First-principles data

We ran r²SCAN+rVV10 on the reaction O-SnBr3* + H2O → O-SnBr2(OH)* + HBr (co-reactant's ligand exchange; following O-H* + SnBr4 → O-SnBr3* + HBr; the grafted Sn is bonded to one O and one OH of the surface) on hydroxylated bixbyite In2O3(111) (3.4 bridging OH nm⁻²) (periodic surface cell, 1.78 nm²) and found that its Bader charge of the reacting Sn atom at the transition state is 2.21 e, its Bader charge of the reacting Br atom at the transition state is -0.17 e, its Bader charge of the reacting O atom at the transition state is -1.21 e and its Bader charge of the reacting H atom at the transition state is 0.17 e.